First-principles data

| formula | space group | system | method | mean distance from N to 3 Mo neighbours (for the defect's N) [Å] | mean distance from F to 3 Mo neighbours (for the defect's F) [Å] |
|---|---|---|---|---|---|
| 2H-MoS2 | P63/mmc | F on S's site next to N on S's site, 2H polytype, at the measured lattice, charge 0, C3v symmetry | PBEsol | 1.971 | 2.270 |